Simulation summary

compound; space group; system; method; remark; result
AgAlSSe; I212121; Hg substituting for Al, 1 in 8; PBEsol; doubtful; "net spin moment of the cell 0.368 μB; largest spin moment on one atom 0.062 μB"
tetragonal Rb₃PtH₅; P4/mbm; Au dopant on a Pt site (AuPt), 1 in 4; r2SCAN; -; "net spin moment of the cell 1 μB; largest spin moment on one atom 0.030 μB"
hexagonal Ga₃N₂As; P6₃mc; neutral Ga vacancy defect (VGa) (next to 3 N), 48-atom cell; GAM; doubtful; "net spin moment of the cell 0.326 μB; largest spin moment on one atom 0.040 μB"
trigonal CsAgPbF₆; P312; neutral Li interstitial (Liᵢ), 27-atom cell; r2SCAN+rVV10; -; "net spin moment of the cell 1 μB; largest spin moment on one atom 0.194 μB"
orthorhombic WCl₂Br₂; Immm; neutral Br vacancy defect (VBr) (site 1 of 2), 30-atom cell; r2SCAN; doubtful; "net spin moment of the cell 0.997 μB; largest spin moment on one atom 0.192 μB"
monoclinic ordered Ga₂Se₁.₅Te₁.₅; Cm; neutral Ga antisite on the Te site (GaTe) (site 2 of 3), 30-atom cell; LDA; doubtful; "net spin moment of the cell 0.251 μB; largest spin moment on one atom 0.045 μB"
tetragonal ordered Mg₀.₅Hg₀.₂₅Zn₀.₂₅Se; I4̄2m; Cu dopant on a Mg site (CuMg), 1 in 8; WC; doubtful; "net spin moment of the cell 0.494 μB; largest spin moment on one atom 0.147 μB"
monoclinic Ba₂LaTaO₆; C2/m; Rb dopant on a Ba site (RbBa), 12.5% Rb; r2SCAN; -; "net spin moment of the cell 1 μB; largest spin moment on one atom 0.069 μB"
KLiMnCl6; P312; neutral Cl interstitial, 27-atom cell; optPBE-vdW; -; "net spin moment of the cell 10 μB; largest spin moment on one atom 3.239 μB"
beta-LiFePO₄; -; neutral Fe vacancy defect (VFe), 28-atom cell; r2SCAN+rVV10; -; "net spin moment of the cell 14 μB; largest spin moment on one atom 4.027 μB"
chalcopyrite CuBS₂; -; Zr dopant on a Cu site (ZrCu), 1 in 10; r2SCAN; doubtful: the moment doesn't fit the electron count, so bands are partly filled on this k-mesh; "net spin moment of the cell 2.628 μB; largest spin moment on one atom 0.970 μB"
Rb2ZnTe2; Ibam; As substituting for Te, 1 in 12; PBEsol; -; "net spin moment of the cell 1 μB; largest spin moment on one atom 0.364 μB"
orthorhombic InS; -; W dopant on an In site (WIn), 1 in 16; PBEsol; doubtful: the moment doesn't fit the electron count, so bands are partly filled on this k-mesh; "net spin moment of the cell 2.113 μB; largest spin moment on one atom 1.098 μB"
orthorhombic CsNaTiO₃; Cmcm; H dopant on an O site (HO) (6-fold site), 1 in 18; TM; -; "net spin moment of the cell 1 μB; largest spin moment on one atom 0.766 μB"
triclinic ordered Ta₀.₅Nb₀.₅VO₅; P1; neutral O vacancy defect (Va_O) (site 8 of 10), 28-atom cell; r2SCAN+D3(BJ); -; "net spin moment of the cell 2 μB; largest spin moment on one atom 0.776 μB"
orthorhombic CaV₂O₅; Pmmn; Fe dopant on a Ca site (Fe_Ca), 1 in 4; PBEsol; "not the ground state; doubtful: the moment doesn't fit the electron count, so bands are partly filled on this k-mesh"; "net spin moment of the cell 10.62 μB; largest spin moment on one atom 3.052 μB"
Zr3GeO8; I-42m; Re substituting for Ge, 1 in 4; r2SCAN; -; net spin moment of the cell 1 μB
trigonal ordered Cs₀.₅Rb₀.₅CdP; P3̄m1; C dopant on a P site (CP), 1 in 8; MS1; doubtful; "net spin moment of the cell 0.440 μB; largest spin moment on one atom 0.184 μB"
trigonal MnFeSi; P3m1; neutral Si antisite on the Fe site (SiFe) (next to 2 Mn and 6 Si), 36-atom cell; MS1; not the ground state; "net spin moment of the cell 14 μB; largest spin moment on one atom 2.345 μB"
monoclinic Hg₂ZnSTe₂; Cm; Sb dopant on a Te site (SbTe) (site 2 of 4), 1 in 12; PBEsol; doubtful; "net spin moment of the cell 0.136 μB; largest spin moment on one atom 0.020 μB"
LuScTa2O8; P2; neutral Ta vacancy (site 1 of 2), 24-atom cell; WC; -; "net spin moment of the cell 1 μB; largest spin moment on one atom 0.153 μB"
graphite (C); P63/mmc; Al substituting for C (site 1 of 2), 1 in 48; rVV10; doubtful: the moment doesn't fit the electron count, so bands are partly filled on this k-mesh; "net spin moment of the cell 0.701 μB; largest spin moment on one atom 0.036 μB"
monoclinic MgZnSiO₄; C2/m; B dopant on a Si site (BSi), 1 in 4; r2SCAN+D3(BJ); -; "net spin moment of the cell 1 μB; largest spin moment on one atom 0.268 μB"
CdI2; P-3m1; Te substituting for I (site 2 of 5), 1 in 30; rVV10; -; "net spin moment of the cell 1 μB; largest spin moment on one atom 0.387 μB"